Calculated properties

rVV10 run on GaInTe3 (P21/m) (remark: without LO-TO splitting) finished: highest phonon wavenumber at q = 0 (without LO–TO splitting) = 202 cm-1